DFT results

* decomposition of SiIN(CH3)2* into SiN(CH3)2* and I* over Si/Ti-terminated TiSi2(131) in the C54 phase (lattice constants ordered a < b < c): harmonic transition-state theory on optB88-vdW//rev-vdW-DF2 (remark: the same calculation in rev-vdW-DF2 missed its lab check on barriers; a bond is so stretched that an adsorbate may be little more than its pieces; the barrier may be far too high, as the path may not begin at the reactant's lowest pose; the path may not begin at the reactant's pose; the saddle is mainly another motion than the bond's breaking) log10 of the forward rate constant in s⁻¹ (200 °C) -0.1, log10 of the forward rate constant in s⁻¹ (300 °C) 2.1, log10 of the forward rate constant in s⁻¹ (400 °C) 3.7
* amorphous WO3 surface bearing 4.1 OH groups per square nanometer, a model of the native oxide on W metal, reaction O-H* + HfI4 → O-HfI3* + HI, 1.46 nm² surface unit cell: r2SCAN+rVV10 (remark: one patch of a glass that a learned potential made) length of the new Hf-O bond in the product 1.97 Å
* one Na atom on free-standing monolayer 1H-NbS2 with one S vacancy in the upper face, at the transition state for passing through: rev-vdW-DF2 deformation energy of the sheet 3.76 eV
* AlN(0001), with NH2 on three in four of the top Al atoms and NH3 on the rest, carrying the product of N-H* + MoOCl4 → N-MoOCl3* + HCl, H2 adsorbed, 1.00 nm² cell: rev-vdW-DF2//r2SCAN+rVV10 (remark: not checked against measurements; the polar slab has an unscreened field; the precursor's own reaction is doubtful; the reference surface relaxed to a lower form) molecular adsorption energy (negative if bound) -0.07 eV
* the reaction Ru(Me-amd)2* → Ru(CH3NC(CH3)NCH2)(Me-amd)* + H* on Ru(0001), Me-amd: N,N'-dimethylacetamidinate: harmonic transition-state theory on r2SCAN+rVV10//rev-vdW-DF2 (remark: the same calculation in rev-vdW-DF2 missed its lab check on barriers) log10 of the forward rate constant in s⁻¹ (200 °C) 9.6, log10 of the forward rate constant in s⁻¹ (300 °C) 10.2, log10 of the forward rate constant in s⁻¹ (400 °C) 10.6, log10 of the backward rate constant in s⁻¹ (300 °C, per site at unit coverages) 5.1
* HO2⁻-mediated Si–H bond oxidation of the Si model cluster Si(SiH3)2(OH)–H in water, microsolvated by 3 additional H2O, c(etchant) = 1 mol/L, oxidation in multiple steps: LC-ωPBE-D3(BJ)/SMD//B3LYP-D4 (remark: this method missed its lab check) Gibbs energy barrier at 25 °C (largest rise from the reactants or any minimum reached first) 84.9 kJ/mol, log10 of the Eyring rate per bond in s⁻¹ (25 °C, 1 mol/L of etchant) -2.1
* gas-phase dissociation SiBr(OMe)2 → SiBr(OMe) + OCH3: r2SCAN-D4//ωB97X-D3(BJ) (remark: not checked against measurements) bond dissociation energy at 0 K 2.94 eV
* a-SiO2 with a surface OH coverage of 4.1 per nm², trimethylindium adsorbed, 1.45 nm² surface unit cell: ωB97M-V//r2SCAN+rVV10 (remark: not checked against measurements; one patch of a glass that a learned potential made; the slab has a lower form) molecular adsorption energy (negative if bound) -0.85 eV
* Ge(GeH3)(OH)2-GeH3/H2O etch reaction (germanium cluster model, Ge-Ge bond breaking, HF-assisted, aqueous), 3 more waters included explicitly, 1 mol dm⁻³ etchant, proceeds directly with no adduct: LC-ωPBE-D3(BJ)/SMD//B3LYP-D4 (remark: this method missed its lab check; the change with temperature is unreliable; ωB97M-V's barriers for Ge and SiGe are far above those from measured etch rates) log10 of the Eyring rate per bond in s⁻¹ (80 °C, 1 mol/L of etchant) -12.7
* O on Se's site in free-standing monolayer InSe: HSE06 (remark: not checked against measurements) formation energy when neutral (from O2 gas and solid Se) -0.67 eV
* surface decomposition of C2H4* to CH2CH* + H* on the Si termination of NbSi2(10-12): harmonic transition-state theory on RPBE//rev-vdW-DF2 log10 of the forward rate constant in s⁻¹ (200 °C) 4.9, log10 of the forward rate constant in s⁻¹ (300 °C) 6.3, log10 of the forward rate constant in s⁻¹ (400 °C) 7.4, log10 of the backward rate constant in s⁻¹ (300 °C, per site at unit coverages) 4.4, log10 of the reaction probability per collision from the gas (300 °C) -7.0
* wurtzite CoO(0001) with 5.7 bridging OH per nm² (a model of cobalt's native oxide), reaction [C2H3O2]* + MoO2Cl2 → Cl* + [C2H3O2]MoO2Cl* at a full inhibitor layer of acetic acid (bound by AcOH + OH* → C2H3O2* + H2O; 5.7 per nm²), 1.40 nm² cell, gas at 10 Pa: transition-state theory on rev-vdW-DF2//r2SCAN+rVV10 (remark: not checked against measurements; from a constrained structure, not a true saddle; its electronic state is in doubt; this method nearly closes the oxide's gap; with estimated vibrations) log10 of the rate constant of the reaction from the adsorbed state in s⁻¹ (400 °C) 11.5, log10 of the forward rate per site in s⁻¹, ignoring the reverse reaction (400 °C) 0.9
* tetragonal polymorph of Hf0.75Zr0.25O2 (P42/nmc), cell and ions relaxed to zero stress, single Hf24Zr8O64 SQS cell: PBEsol shortest edge of the pseudocubic cell 5.051 Å, middle edge of the pseudocubic cell 5.051 Å, longest edge of the pseudocubic cell 5.171 Å
* amorphous Si3N4 with 4.3 NH2 and 4.3 NH per nm², reaction Ru(chd)(CO)3 → Ru(chd)(CO)2* + CO (Ru(chd)(CO)3 = tricarbonyl(1,3-cyclohexadiene)ruthenium) at a full inhibitor layer of butanal (bound by butanal → C4H8O*; 0.9 per nm²), 1.16 nm² cell, gas at 10 Pa: transition-state theory on optB88-vdW//r2SCAN+rVV10 (remark: not checked against measurements; an unconfirmed saddle; its edge-sharing tetrahedra may be unusually reactive; one patch of a glass that a learned potential made; the slab has a lower form; with estimated vibrations) log10 of the net rate per site in s⁻¹, ignoring competing reactions (150 °C) -7.9, log10 of the net rate per site in s⁻¹, ignoring competing reactions (250 °C) -6.6, log10 of the net rate per site in s⁻¹, ignoring competing reactions (350 °C) -5.7
* interstitial H in amorphous InGaZnO4 of low density (4.75 g/cm³), mean over 3 sites with 2 In + 1 Ga around the hydroxyl's O: HSE06 (remark: a learned potential made the glass; not checked against measurements) lowest single-hop barrier (charge +1, the proton moves to another O) 0.70 eV
* a-Al2O3 with a surface OH coverage of 7.2 per nm², bis(ethylcyclopentadienyl)ruthenium adsorbed on a full inhibitor layer of butylphosphonic acid (bound by BuPO3H2 + OH* → PC4H10O3* + H2O; 5.4 per nm²), 1.11 nm² surface unit cell: transition-state theory on rev-vdW-DF2//r2SCAN+rVV10 (remark: not checked against measurements; one patch of a glass that a learned potential made; the reference layer relaxed to a lower form; the slab has a lower form; with estimated vibrations) Arrhenius activation energy of molecular desorption (250 °C) 0.55 eV, log10 of the rate constant of molecular desorption in s⁻¹ (150 °C) 11.6, log10 of the rate constant of molecular desorption in s⁻¹ (250 °C) 12.9